K3Cm(PO4)2 (space group P21/m) / DFT-HSE06 / calculated direct band gap 6.77 eV / calculated Eg^SOC 5.98 eV
CaReO4Cl·2H2O (space group Cmcm, No. 63) / DFT-HSE06 / calculated direct band gap 4.73 eV / calculated Eg^SOC 4.57 eV / calculated minimum direct band gap with spin-orbit coupling 4.68 eV